Sc6GaAl in P-6m2 | r²SCAN | density: 3.552 g/cm³ | mean distance to the nearest neighbour: 3.042 Å | lattice constant a: 6.283 Å | lattice constant c: 5.011 Å | mean distance from the Sc site to its 12 nearest neighbours: 3.123 Å
In4Ga2Te3Se3 in P3m1 | N12-SX | theoretical band gap: 1.05 eV
MoZrTiSe6 in Cm | GGA-PBEsol | theoretical band gap: 0.00 eV
monteponite (cadmium(II) oxide) | r²SCAN (remark: doubtful: the gap is so narrow that the bands may be crossed or inverted) | theoretical band gap: 0.06 eV [observed: optical gap 2.3 eV (direct)]
FeAg3F7 in Cmmm, sheared by +1.8% between the [100] and [001] axes | SevenNet-0 (machine-learned potential) | energy relative to the unstrained cell: 0.160 meV/atom | shear stress: 0.190 GPa
PbHg3Se3Te in Pmm2 | HSE | density: 7.273 g/cm³ | mean distance to the nearest neighbour: 2.734 Å | lattice constant a: 4.506 Å | lattice constant b: 9.218 Å | lattice constant c: 6.450 Å | mean distance from the Hg site to its 4 nearest neighbours: 2.742 Å
In4PSb3 in I-42m | HSE | theoretical smallest direct gap: 0.455 eV
Ba2AgLiTe2F2 in P-4m2 | SevenNet-l3i5 (machine-learned potential) (remark: without LO-TO splitting) | highest zone-center phonon: 272 cm-1
Ag2MnSO6 in R3 | r²SCAN | formation energy: -1.03 eV/atom
thiourea (thiocarbamide) phase VI, pressurized to 1 GPa | DD-r²SCANH | theoretical band gap: 5.73 eV
CsLiSe in Cmcm | GGA-PBEsol | hole mass (harmonic mean over directions): 1.178 m_e | shear modulus (Hill average): 5.08 GPa | Young's modulus (Hill average): 13.42 GPa | Poisson's ratio (Hill average): 0.320 | longitudinal speed of sound in a polycrystal: 2.440 km/s
C12H12Cl4N2Pd in P-1 | rVV10 | electron effective mass: 1.02 m_e
Sn2Ge3Te5 in R-3m | GGA-PBEsol | formation energy: -0.16 eV/atom
L12 Pd3Sn, biaxially strained by +3% in the (111) plane | r²SCAN | reflectance at 589 nm: 68.99 % | refractive index at 589 nm: 2.834 | extinction coefficient at 589 nm: 4.675 | extinction coefficient at 193 nm: 1.740
Mg4SSe3 in Pmm2 | TASK (remark: doubtful) | hole mass (harmonic mean over directions): 0.993 m_e
Ba2HfSe4 in I4/mmm | HSEsol | theoretical smallest direct gap: 1.284 eV